| formula | space group | system | method | remark | computed E<sub>g</sub> [eV] |
|---|---|---|---|---|---|
| SnHg2ZnTe4 | P3m1 | - | GW (G0W0@HSE06) | doubtful | 0.7 |
| Rh<sub>2</sub>LaGeP | No. 107 | - | optB88-vdW | - | 0.0 |
| Ti2Tl | I4/mmm | - | MS1 | - | 0.0 |
| ordered NaMg<sub>0.5</sub>Hg<sub>0.5</sub>F<sub>3</sub> | No. 146 | +1% uniaxial strain along [1-100] | HSEsol | - | 4.9 |
| Al<sub>3</sub>Cu<sub>4</sub>Hf | No. 123 | on the lattice of HfIr4Al3 | HISS | - | 0.0 |
| CaCdSi | P4/nmm | on the lattice of CaMgSi | r2SCAN+D3(BJ) | - | 0.0 |
| CdPb<sub>3</sub>S<sub>2</sub>Se<sub>2</sub> | No. 160 | -3% uniaxial strain along [11-20] | MS2 | - | 0.8 |
| Co<sub>2</sub>CuAgO<sub>4</sub> | No. 187 | - | HSE03 | - | 2.0 |
| Al<sub>5</sub>GaAs<sub>6</sub> | No. 25 | - | DD-PBE0 | - | 1.9 |
| NiMnO<sub>2</sub> | No. 65 | at 12 GPa | HSE06 hybrid DFT | doubtful | 1.2 |
| RuTa<sub>2</sub>N | No. 187 | - | r2SCAN meta-GGA | - | 0.0 |
| AsN | No. 8 | - | HSE06+D3(BJ) | - | 2.3 |